Calculated properties

* Pb(111) on a BaO(001) (rock salt structure) substrate: r2SCAN+rVV10 with HSE06 band edges electron barrier 1.43 eV
* Cmcm NiB(110)/P6_3/mmc K3Sb(0001), fit 3: r2SCAN+rVV10 with HSE06 band edges (remark: this method failed a lab check: a barrier's change between two metals on one substrate) electron barrier 0.193 eV, hole barrier 0.676 eV
* P4/mmm TiAlN2(001) [rock salt (100)]/R-3m Sr2NI(0001): r2SCAN+rVV10 with HSE06 band edges (remark: this method failed a lab check: a barrier's change between two metals on one substrate) electron barrier 0.549 eV, hole barrier 2.25 eV
* Fd-3m LiGa(110)/I-42d ZnSnSb2(100), fit 2: r2SCAN+rVV10 with HSE06 band edges (remark: this method failed a lab check: a barrier's change between two metals on one substrate) electron barrier 0.269 eV, hole barrier 0.0933 eV
* I4/mcm Ir3Si(001) on Cmcm Ca3VN3(100): r2SCAN+rVV10 with HSE06 band edges (remark: this method failed a lab check: a barrier's change between two metals on one substrate) electron barrier 1.37 eV, hole barrier 0.536 eV
* Fm-3m Au(111)/R-3 BaSnF6(11-20): r2SCAN+rVV10 with HSE06 band edges (remark: this method failed a lab check: a barrier's change between two metals on one substrate) electron barrier 1.84 eV, hole barrier 5.91 eV
* I4_1/amd Sn(110)/Pmc2_1 AlInN2(010) [wurtzite (10-10)], fit 2: r2SCAN+rVV10 with HSE06 band edges (remark: this method failed a lab check: a barrier's change between two metals on one substrate) electron barrier 0.638 eV, hole barrier 1.88 eV
* Pm-3m ZrRu(110)/Cmc2_1 Si2N2O(010): r2SCAN+rVV10 with HSE06 band edges (remark: this method failed a lab check: a barrier's change between two metals on one substrate) electron barrier 3.27 eV, hole barrier 3.38 eV
* P6_3/mmc Ta2GaC(0001)/P4/nmm WO3(001): r2SCAN+rVV10 with HSE06 band edges (remark: this method failed a lab check: a barrier's change between two metals on one substrate) electron barrier -1.03 eV, hole barrier 2.69 eV
* P2_13 CoSi(111)/R-3m GaGeTe(0001): r2SCAN+rVV10 with HSE06 band edges (remark: this method failed a lab check: a barrier's change between two metals on one substrate) electron barrier 0.313 eV, hole barrier 0.491 eV
* Aem2 Ta3S2(010)/Pnma GeSe(001): r2SCAN+rVV10 with HSE06 band edges (remark: this method failed a lab check: a barrier's change between two metals on one substrate) electron barrier 1.05 eV, hole barrier 0.277 eV
* P6_3/mmc Nd(0001)/R-3 BaSnF6(11-20): r2SCAN+rVV10 with HSE06 band edges (remark: this method failed a lab check: a barrier's change between two metals on one substrate; 4f levels left out) electron barrier 0.693 eV, hole barrier 7.06 eV
* Im-3m Mo(110)/I4_1/amd ZrSiO4(110): r2SCAN+rVV10 with HSE06 band edges (remark: this method failed a lab check: a barrier's change between two metals on one substrate) electron barrier 1.82 eV, hole barrier 4.67 eV
* monolayer arsenene/ZrSiSe interface: r2SCAN+rVV10 with HSE06 band edges (remark: this method failed a lab check: a barrier's change between two contacts, against spectra) electron barrier 1.36 eV, hole barrier 0.746 eV
* Ag(111) on an AlF3(01−12) (rhombohedral trifluoride structure) substrate: r2SCAN+rVV10 with HSE06 band edges electron barrier 1.85 eV
* I4/mmm Mn2Au(110)/C2/m In2Si2O7(010): r2SCAN+rVV10 with HSE06 band edges (remark: this method failed a lab check: a barrier's change between two metals on one substrate) electron barrier 1.14 eV, hole barrier 3.64 eV